Calculated properties

Within GGA-PBEsol, neutral interstitial Al (Al$_{\mathrm{i}}$) in Al$_{10}$Sb$_{5}$PAs$_{4}$ (space group #1) (cell size N$_{atoms}$ = 40) is found to have a largest displacement of a host atom of 0.189 angstrom.
Within GGA-PBEsol, Li$_{4}$BaN$_{2}$ (space group #141) is found to have an electron band mass of 0.28 mₑ.
CdAuP3 (space group C2/m) was studied in GGA-PBEsol, where its near-Fermi-level density of states (DOS, window half-width ≈ 0.4 eV) equals 0.245 states/eV per atom.
Within GGA-PBE, the (11$\bar{2}$0) facet of CaPbS$_{2}$ (space group #166) (film 8.1 angstroms in thickness) is found to have an ionization potential (IP) of 4.41 eV.